cuprite copper(I) oxide, H(O) defect; HSE; r_min(H–Cu), charge state q = +1 1.64 Å; Δr(H) from the lattice site, q = +1 0.00 Å; r_min(H–Cu), charge state q = 0 1.71 Å; Δr(H) from the lattice site, q = 0 1.26 Å; r_min(H–Cu), charge state q = -1 1.79 Å; Δr(H) from the lattice site, q = -1 1.48 Å